First-principles data

gaseous InMe2(OSiH3), name: dimethyl(siloxo)indium; ωB97X-D3(BJ); r(In-C) (center to ligand): 2.121 angstrom; r(In-O): 2.012 angstrom; angle between two In–C bonds: 141 deg; smallest carbon–indium–oxygen angle: 108 deg; largest ∠C–In–O: 111 deg
gaseous InMe(SMe)⁻, singlet, anion of: (methanethiolato)(methyl)indium; ωB97X-D3(BJ); r(In-C) (center to ligand): 2.271 angstrom; r(In-S): 2.548 angstrom; C–In–S angle: 92 deg